First-principles data

| Formula | System | Method | Remark | Reaction threshold energy from thermochemistry at 0 K [eV] |
|---|---|---|---|---|
| gas-phase ion-pair formation e⁻ + PH2(NEt2) → PH2⁻ + NEt2⁺ (rearranged) + e⁻ | - | r2SCAN-D4//ωB97X-D3(BJ) | not checked against measurements | 6.55 |
| gas-phase dissociative ionization e⁻ + SiMe3(dmae) → SiMe3 + dmae⁺ (rearranged) + 2 e⁻ | dmae: 2-dimethylaminoethoxo | B2GP-PLYP-D3(BJ)//ωB97X-D3(BJ) | not checked against measurements | 9.81 |
| the gas-phase dissociative electron attachment e⁻ + Ga(MeCp) → Ga⁻ + MeCp | - | PBE0-D3(BJ)//ωB97X-D3(BJ) | not checked against measurements; an atom's spin-orbit lowering may be too small | 3.15 |
| the gas-phase dissociative ionization e⁻ + CF2=CFCH=CH2 → CH2CHCCF2⁺ + F + 2 e⁻ | parent molecule: 1,1,2-trifluoro-1,3-butadiene | r2SCAN-D4//ωB97X-D3(BJ) | - | 13.38 |
| the gas-phase dissociative electron attachment e⁻ + InClI → InI⁻ + Cl | - | CCSD(T)//ωB97X-D3(BJ) | not checked against measurements | 1.27 |
| gas-phase dissociative ionization e⁻ + AlMe(O2CH) → AlMe⁺ + O2CH + 2 e⁻ | - | B2GP-PLYP-D3(BJ)//ωB97X-D3(BJ) | not checked against measurements | 12.03 |
| the gas-phase dissociative electron attachment e⁻ + Si(allyl)Me3 → SiMe3 + allyl⁻ | - | PBE0-D3(BJ)//ωB97X-D3(BJ) | not checked against measurements | 2.68 |
| gas-phase dissociative electron attachment e⁻ + MoO2Cl2(SMe2) → MoO2Cl(SMe2)⁻ + Cl | - | PBE0-D3(BJ)//ωB97X-D3(BJ) | not checked against measurements | 1.79 |
| gas-phase ion-pair formation e⁻ + HfI(NMe2) → HfI⁺ + NMe2⁻ + e⁻ | - | B2GP-PLYP-D3(BJ)//ωB97X-D3(BJ) | not checked against measurements | 10.60 |
| ionizing electron–WCl5(AsH3) collision producing WCl5 + AsH3⁺ + 2e in the gas phase | - | PBE0-D3(BJ)//ωB97X-D3(BJ) | not checked against measurements | 10.26 |
| electron-impact ion-pair formation of Ba⁺ and S⁻ from gas-phase BaS | - | B2GP-PLYP-D3(BJ)//ωB97X-D3(BJ) | not checked against measurements | 7.55 |
| gas-phase ion-pair formation e⁻ + Hdmpd → (CH3)2CCHCCH2⁺ + CH3⁻ + e⁻ | parent molecule: 2,4-dimethyl-1,3-pentadiene | B2GP-PLYP-D3(BJ)//ωB97X-D3(BJ) | not checked against measurements | 10.20 |
| the gas-phase dissociative electron attachment e⁻ + ZnEt(iPr) → ZnEt + iPr⁻ | - | ωB97M-V//ωB97X-D3(BJ) | not checked against measurements | 2.88 |
| process BrCl(g) + e⁻ → Br(g) + Cl⁺(g) + 2e⁻ | - | PBE0-D3(BJ)//ωB97X-D3(BJ) | not checked against measurements | 15.21 |
| RhCl2⁻ + NH2⁺ ion-pair channel of gas-phase RhCl2(NH2) under electron impact | - | PBE0-D3(BJ)//ωB97X-D3(BJ) | not checked against measurements; a ground state's spin is unsure | 10.00 |
| the gas-phase dissociative ionization e⁻ + SbF5 → SbF4 + F⁺ + 2 e⁻ | - | CCSD(T)//ωB97X-D3(BJ) | not checked against measurements | 21.85 |
| PH(CF3) + H⁻ channel of DEA to gaseous PH2(CF3) | - | CCSD(T)//ωB97X-D3(BJ) | not checked against measurements | 2.78 |
| the gas-phase dissociative ionization e⁻ + Sn(tBu)(NMe2)2 → Sn(tBu)(NMe2) + NMe2⁺ + 2 e⁻ | - | PBE0-D3(BJ)//ωB97X-D3(BJ) | not checked against measurements; a ground state's spin is unsure; the ion is taken intact, though it has a lower isomer | 9.86 |
| dissociative ionization of gas-phase HfCl2Br by electron impact to give HfClBr⁺ + Cl + 2e⁻ | - | ωB97M-V//ωB97X-D3(BJ) | not checked against measurements | 12.66 |
| the gas-phase dissociative electron attachment e⁻ + WEtF5 → WEtF4⁻ + F | - | B2GP-PLYP-D3(BJ)//ωB97X-D3(BJ) | not checked against measurements | 2.42 |
| Cl⁻ formation by electron impact on gas-phase MoCl5(SH) (ion-pair channel, with MoCl4(SH)⁺ left as a weakly bound complex) | - | r2SCAN-D4//ωB97X-D3(BJ) | not checked against measurements | 5.97 |
| WF5⁻ + CF3⁺ ion-pair channel of gas-phase W(CF3)F5 under electron impact | - | PBE0-D3(BJ)//ωB97X-D3(BJ) | not checked against measurements | 8.52 |
| gas-phase dissociative ionization e⁻ + SnCl4(SMe2) → SnCl4⁺ + Me2S + 2 e⁻ | - | r2SCAN-D4//ωB97X-D3(BJ) | not checked against measurements | 11.56 |
| CH2FCF + H⁻ channel of DEA to gaseous CH2FCHF | parent molecule: 1,2-difluoroethyl radical | CCSD(T)//ωB97X-D3(BJ) | not checked against measurements | 3.07 |